Task: estimate the HISS result for an O vacancy near an interface of the HfO<sub>2</sub>/SiO<sub>2</sub>/Si(001) stack (in a-HfO<sub>2</sub>, 3.5 Å from interface 2, the first SiO<sub>2</sub>–HfO<sub>2</sub> interface, 3-fold Hf-coordinated site) (remark: one site in one model; shallow levels aren't counted; the defect moves or rebonds away from this site; a lower structure may be missing).
Answer: stable charge state throughout the Si band gap 2 e

Task: estimate the r2SCAN result for oxygen vacancy near the interface of silicon (111) with SiO<sub>2</sub> (within a-SiO<sub>2</sub>, 2.5 Å beyond interface 2, first shell of 2 Si) (remark: one site in one model; shallow levels aren't counted).
Answer: stable charge state throughout the Si band gap 0.00 e